Simulation summary

Within evGW0@r2SCAN, strontium calcium silicide (SrCaSi) in F4̄3m, no. 216 is found to have a computed band gap of 1.16 eV.

Within HSE06, indium gallium aluminum nitride (InGaAl₂N₄) in C2/m, no. 12 is found to have a computed smallest direct gap of 3.492 eV.

A neutral missing silver atom (VAg) (next to 7 Ag and 6 Cu) in Ag₅Cu₆Al intermetallic in Cm, no. 8 (36-atom simulation cell, with respect to the elemental phases) was studied in r²SCAN, where its formation energy equals 1.09 eV.

A substitutional nickel impurity at the iron site (NiFe) in TaFePt₂ intermetallic in P4/mmm, no. 123 (sublattice concentration 1/8) was studied in r²SCAN (remark: doubtful), where its density of states within about 0.4 eV of the Fermi level equals 0.595 states/eV per atom, its spin polarisation near the Fermi level equals 0.54 %, its net spin moment of the cell equals 7.714 μB and its largest spin moment on one atom equals 2.093 μB.

Within r²SCAN, the (112̄0) surface plane of Fe₄PtNi₃ intermetallic in R3m, no. 160 (5.1 Å thick) is found to have a surface energy of 2.18 J/m².

Within BEEF-vdW, a substitutional nitrogen impurity at the carbon site (NC) in magnesium lanthanum manganese carbide (MgLa₂MnC) in P4/mmm, no. 123 (sublattice concentration 1/6) (remark: doubtful: it includes the strain energy of another functional's geometry) is found to have a substitution energy of -1.83 eV.

A neutral native hafnium interstitial (Hfᵢ) in hafnium zirconium niobium nitride (Hf₃Zr₃NbN₈) in R3̄m, no. 166 (30-atom simulation cell, with respect to the elemental phases) was studied in HSE06 (remark: doubtful: it includes the strain energy of another functional's geometry), where its formation energy equals -3.19 eV.

Within CHGNet 0.3.0+D3(BJ) (machine-learned potential), a nanosheet of magnesium molybdenum fluoride (MgMoF₆) in C2/m, no. 12 (1L) is found to have a cleavage energy of 0.23 J/m².